Calculated properties

r2SCAN+rVV10 run on clean Si(111)-2×2 with adatoms, band of the symmetric P-H stretch of PH2 bonded to Si (one mode per cell) at the reacting site after the step PH3(g) → PH2* + H* (at an adatom and the nearest rest atom (bare Si and bare Si)), 1.5 nm² supercell (remark: not checked against measurements; this method's intensities are noisy on Si and Ge, and weak ones by twofold or more; the product may have lower forms) finished: IR intensity per cell from the dynamic dipole normal to the surface = 2.8 km/mol
rev-vdW-DF2 run on SiO2 (amorphous, surface OH: 4.1 nm⁻²), band of the rock of CH3 bonded to N (mixed with the antisymmetric N-C stretch of CH3 bonded to N; the 4th highest in wavenumber of 4 such; one mode per cell) at the reacting site after the step O-H* + O-Hf(C5H5)(NMe2)2* → (O)2Hf(C5H5)(NMe2)* + HNMe2 (earlier: HfCp(NMe2)3 binds at O-H and loses NMe2 as HNMe2), 1.5 nm² supercell (remark: not checked against measurements; one small patch, and a learned potential made the glass; the product may have lower forms) finished: IR intensity per cell from the dynamic dipole normal to the surface = 0.2 km/mol
r2SCAN+rVV10 run on β-Si3N4(0001) functionalized with NH2 at 6.0/nm² and NH at 6.0/nm², band of the antisymmetric N-H stretch of weakly hydrogen-bonded NH2 bonded to Si (2 modes per cell) at the reacting site after the step N-H* + Si(nPr)Cl3 → N-Si(nPr)Cl2* + HCl, 1.5 nm² supercell (remark: not checked against measurements; the product may have lower forms) finished: IR intensity per cell from the dynamic dipole normal to the surface = 21 km/mol
r2SCAN+rVV10 run on hydroxylated (-111)-oriented monoclinic HfO2 surface with 2.3 × 10¹⁴ terminal and 2.3 × 10¹⁴ bridging OH per cm², band of the O-H stretch of hydrogen-bonded OH bonded to two Hf (one mode per cell) at the reacting site before the step OH* + CF3COOH → O2CCF3* + H2O, 1.3 nm² supercell (remark: not checked against measurements) finished: IR intensity per cell from the dynamic dipole normal to the surface = 38 km/mol
DFT (PBEsol) run on Ge(100)-2×1 saturated with one OH and one H per dimer (OH groups aligned on one side of the row), band of the Ge-O stretch of OH bonded to Ge (3 modes per cell) at the reacting site before the step O-H* + SiMe3(NMe2) → O-SiMe3* + HNMe2, 1.3 nm² supercell (remark: not checked against measurements; rough, from few k-points) finished: IR intensity per cell summed over both in-plane directions = 120 km/mol
DFT (PBEsol) run on hydroxylated α-Al2O3(0001) surface with 15.3 bridging OH groups per nm², band of the bend of OH bonded to two Al and Mo (mixed with the bend of OH bonded to two Al; the 4th highest in wavenumber of 4 such; one mode per cell) at the reacting site after the step O-H* + MoOCl4 → O-MoOCl3* + HCl, 1.4 nm² supercell (remark: not checked against measurements; the product may have lower forms; less sure, as it couples to atoms that were held) finished: IR intensity per cell from the dynamic dipole normal to the surface = 14 km/mol